At the hybrid DFT (HSE06) level, Ge$_\text{P}$ in orthorhombic silicon phosphide (on the 4a site, fractional coordinates 0, 0.0, 0.64) shows a (0/1-) charge transition level above the VBM of 0.51 eV and a (0/1-) charge transition level below the CBM of 1.37 eV.
According to hybrid DFT (HSE06), the B$_\text{N}$-N$_\text{B}$ associate in h-boron nitride has a (1+/0) charge transition level above the VBM of 0.44 eV, a (1+/0) charge transition level below the CBM of 5.11 eV, a (0/2-) charge transition level above the VBM of 3.08 eV and a (0/2-) charge transition level below the CBM of 2.48 eV.